Mg4Se3Te (Cm, no. 8), +0.5% uniaxial strain along [010] by r²SCAN → longest Mg–X distance (X = first-shell neighbor) 2.762 Å, mean strain normal to the load axis -0.174 %
MgZnO2 (Pmmn, no. 59), +3% biaxial strain in the (100) plane by r²SCAN → longest Mg–X distance (X = first-shell neighbor) 2.180 Å, εzz (z normal to the (100) plane) -1.726 %
Ba2Mg2SeS3 (Pmm2) by r²SCAN → longest Mg–X distance (X = first-shell neighbor) 2.596 Å
Mg2ZnCdPt2O8 (Imm2), -1% uniaxial strain along [010] by r²SCAN → longest Mg–X distance (X = first-shell neighbor) 2.141 Å, mean strain normal to the load axis 0.366 %
post-perovskite magnesium metasilicate, -2% uniaxial strain along [010] by r²SCAN → longest Mg–X distance (X = first-shell neighbor) 2.280 Å, mean strain normal to the load axis 0.275 %
Mg2HfO4 (C2/m, no. 12), -0.75% biaxial strain in the (100) plane by r²SCAN → longest Mg–X distance (X = first-shell neighbor) 2.023 Å, εzz (z normal to the (100) plane) 0.705 %
Mg2Cd2HgSeTe4 (Cm, no. 8), -2% biaxial strain in the (010) plane by HSE06 → longest Mg–X distance (X = first-shell neighbor) 2.787 Å, εzz (z normal to the (010) plane) 1.895 %
Mg2CdSe2Te (Cmc21, no. 36), -1% uniaxial strain along [100] by r²SCAN → longest Mg–X distance (X = first-shell neighbor) 2.785 Å, mean strain normal to the load axis 0.335 %
Co2RhNi3Mg6 (Immm, no. 71), +2% biaxial strain in the (001) plane by r²SCAN → longest Mg–X distance (X = first-shell neighbor) 2.675 Å, εzz (z normal to the (001) plane) -1.258 %
Mg3ZnO4 (Pmm2) by r²SCAN → longest Mg–X distance (X = first-shell neighbor) 2.110 Å
MgZn3Se3Te (Amm2, no. 38), -3% biaxial strain in the (001) plane by r²SCAN → longest Mg–X distance (X = first-shell neighbor) 2.578 Å, εzz (z normal to the (001) plane) 3.502 %
MgCd2Te3 (Cmc21, no. 36), -0.75% uniaxial strain along [001] by r²SCAN → longest Mg–X distance (X = first-shell neighbor) 2.795 Å, mean strain normal to the load axis 0.220 %